Simulation summary

compound & space group & functional & result \\
\hline
Ir$_2$NiLa$_2$ & Immm, No. 71 & DFT-r2SCAN & DOS at the Fermi level (SOC included) 0.43 per eV per atom; E$_{coh}$ with spin-orbit coupling 5.62 eV per atom \\
Sn$_4$Al$_3$MgBa$_2$ & P$\bar{4}$m2, No. 115 & DFT-r2SCAN & DOS at the Fermi level (SOC included) 0.28 per eV per atom \\
BiPdTi$_2$ & P$\bar{3}$m1, No. 164 & r2SCAN+rVV10 & DOS at the Fermi level (SOC included) 0.61 per eV per atom \\
PtIr$_2$B$_2$ & I4/mmm, No. 139 & DFT-r2SCAN & DOS at the Fermi level (SOC included) 0.40 per eV per atom; E$_{coh}$ with spin-orbit coupling 6.26 eV per atom \\
TaRh2Te6 & C2/m & r2SCAN+rVV10 & DOS at the Fermi level (SOC included) 0.41 per eV per atom \\
Ir$_6$RuCo & P4/mmm, No. 123 & DFT-r2SCAN & DOS at the Fermi level (SOC included) 0.80 per eV per atom; E$_{coh}$ with spin-orbit coupling 6.16 eV per atom \\
Zn$_3$Au$_5$Y$_4$ & Pm, No. 6 & DFT-r2SCAN & DOS at the Fermi level (SOC included) 0.53 per eV per atom \\
AuCo$_2$Ge$_4$ & R$\bar{3}$m, No. 166 & DFT-r2SCAN & DOS at the Fermi level (SOC included) 0.42 per eV per atom \\
IrLa$_3$Ca & C2, No. 5 & DFT-r2SCAN & DOS at the Fermi level (SOC included) 0.95 per eV per atom; E$_{coh}$ with spin-orbit coupling 4.40 eV per atom \\
BiLa$_3$ & Pm$\bar{3}$m, No. 221 & r2SCAN+rVV10 & DOS at the Fermi level (SOC included) 1.22 per eV per atom \\
Sc2Pd3Au3 & R32 & DFT-r2SCAN & DOS at the Fermi level (SOC included) 0.49 per eV per atom \\
InZnAu$_2$Ba & I$\bar{4}$m2, No. 119 & DFT-r2SCAN & DOS at the Fermi level (SOC included) 0.50 per eV per atom \\